Computed values

Crystal; Theory; Remark; Result
Au(100)/1L PtSe₂ junction; r2SCAN+rVV10 with HSE06 band edges; this method failed a lab check: a barrier's change between two contacts, against spectra; "electron barrier 0.890 eV; hole barrier 0.851 eV"
PtSi on a CdSe(000-1) substrate; DFT (r2SCAN); -; interface energy 0.766 J/m²
film of BaAg₅(0001) on BaF₂(111); r2SCAN+rVV10; this method failed a lab check: work of separation; work of separation 0.454 J/m²
film of Ag₂F(10-10) on ZrSiO₄(110); r2SCAN+rVV10; -; "shortest distance across 2.05 Å; interface dipole -0.866 eV"
Pm-3m KMgF3(100) on R-3m RbYS2(11-20); r2SCAN+rVV10; -; "work of separation 0.569 J/m²; shortest distance across 2.32 Å; interface dipole -0.155 eV"
bilayer of TaMnTe₃; r2SCAN+rVV10; -; "normal stiffness 50.1 GPa/nm; shear stiffness 18.2 GPa/nm; gap between the layers' outermost nuclei 2.32 Å"
KZnF₃(110)/CaF₂(110) heterointerface; r2SCAN+rVV10 with HSE06 band edges; -; "valence offset (film less substrate) 0.944 eV; conduction offset (film less substrate) -2.17 eV"
PdSe₂/HfSe₂ van der Waals heterostructure; r2SCAN+rVV10 with HSE06 band edges; this method failed a lab check: barrier for holes; hole barrier from the lower sheet into the upper 0.109 eV